Ta₃W₅ (space group Im3̄m) | rMS-RPBEl | DOS near EF (about ±0.4 eV): 0.538 states/eV per atom
Ti₂MoSi₂ (space group P4/mbm), point defect Ti_Mo (q = 0), 40-atom cell | OFR2 | DOS near EF (about ±0.4 eV): 0.488 states/eV per atom
Mg₃NbIr₄ (space group P4/mmm) | HISS | DOS near EF (about ±0.4 eV): 0.207 states/eV per atom
Sc6FeRu8Sn3 (space group P-31m), far pair | TM | DOS near EF (about ±0.4 eV): 0.639 states/eV per atom | near-EF spin polarization: -9.31 % | net magnetic moment of the simulation cell (spin only): 4.859 μ_B | largest on-site spin moment: 2.327 μ_B
Fe₃Te₄ (space group R3̄), point defect Cl_Te (3-fold site), 1 in 16 | r2SCAN+rVV10 | DOS near EF (about ±0.4 eV): 0.564 states/eV per atom | near-EF spin polarization: 7.64 % | net magnetic moment of the simulation cell (spin only): 29.5 μ_B | largest on-site spin moment: 2.862 μ_B
Cu₂SiTe₃ (space group Cm) | BEEF-vdW | DOS near EF (about ±0.4 eV): 0.217 states/eV per atom
BaMgAu (space group P-6m2) | vdW-DF3-opt2 | DOS near EF (about ±0.4 eV): 0.753 states/eV per atom
WPd₅Cu₄ (space group P4/mmm), point defect W_Cu (q = 0) (site 1 of 2), 40-atom cell | BEEF-vdW | DOS near EF (about ±0.4 eV): 0.619 states/eV per atom